First-principles data

Q: What does PBEsol+DMFT give for the (100) surface of MnAl3 (space group P42/mnm) (6.2 Å film)?
A: The calculated E$_{gap}$ is 0.00 eV.
In the lab, bulk MnAl3 (phase not stated) shows a band gap of 0 eV (metallic, no gap).

Q: What does LDA give for a Te dopant on an I site in tetragonal RbAgI$_2$ (space group #119) (substitution level 1/18)?
A: The net spin magnetization integrated over the cell is 1 Bohr magnetons and the largest single-site spin moment (m$_{max}$) is 0.643 Bohr magnetons.

Q: What does HSE give for NbBC (space group P-6m2)?
A: The bulk modulus B$_0$ is 304 GPa.

Q: What does sX-LDA give for a trigonal CdSb$_2$(0001) slab (space group #164) (film thickness 21.9 Å)?
A: The density of states N(E) averaged over approximately E$_F$ ± 0.2 eV is 0.543 states/eV per atom.

Q: What does GGA-PBEsol give for a neutral Te monovacancy (next to 3 Cd and 1 Zn) in orthorhombic Cd$_3$ZnSTe$_3$ (space group #38) (32-atom supercell, referenced to the pure elements)?
A: The ΔE$_f$ is 1.62 eV.

Q: What does r²SCAN give for monoclinic BeP$_2$ (beryllium diphosphide) (space group #15)?
A: The minimum nearest-neighbour distance is 2.118 Å.

Q: What does r²SCAN give for a Si dopant on a C site in rhombohedral MgTi$_2$C (space group #166) (substitution level 1/7)?
A: The substitution energy is 2.96 eV.

Q: What does PET-OMat-S+D3(BJ) (machine-learned potential) give for a neutral Be monovacancy in orthorhombic BeZnS$_2$ (space group #33) (32-atom supercell, referenced to the pure elements)?
A: The ΔE$_f$ is 4.70 eV.

Task: estimate the GGA-PBEsol result for MoW2O8 (space group Amm2).
Answer: formation energy -2.10 eV/atom

Task: estimate the HSE result for a neutral Ag antisite on the In site (5-fold site) in tetragonal Ba$_2$AgIn$_3$Sn$_4$ (space group #115) (30-site supercell).
Answer: density of states N(E) averaged over approximately E$_F$ ± 0.4 eV 0.292 states/eV per atom

Q: What does rev-vdW-DF2 give for a neutral Se vacancy (site 3 of 6) in TiHfTaSe6 (space group P3m1) (36-atom cell)?
A: The density of states N(E) averaged over approximately E$_F$ ± 0.4 eV is 0.492 states/eV per atom.

Task: estimate the HSE result for Al substituting for Si in AuAg2SiSe4 (space group I-42m) (1 in 4).
Answer: substitution energy -0.39 eV

Q: What does HSE give for the (010) surface of CuMnBiSe3 (space group P21/m) (3.9 Å film) (remark: not the ground state)?
A: The EA is 4.01 eV.

Task: estimate the HSE result for a neutral Te vacancy in Mg2CdTeO6 (space group R3) (40-atom cell).
Answer: calculated occupied-unoccupied gap 2.231 eV, net spin magnetization integrated over the cell 6 Bohr magnetons and largest single-site spin moment (m$_{max}$) 0.755 Bohr magnetons

Task: estimate the r²SCAN result for a tetragonal PdZrSb$_2$(100) slab (space group #129) (film thickness 4.2 Å).
Answer: E$_{surf}$ 0.71 J/m2

Q: What does HSE06+D3(BJ) give for a neutral Se monovacancy (site 2 of 2) in rhombohedral TaSe$_2$H (space group #160) (28-atom supercell, referenced to the pure elements) (remark: doubtful: it includes the strain energy of another functional's geometry)?
A: The ΔE$_f$ is 3.38 eV.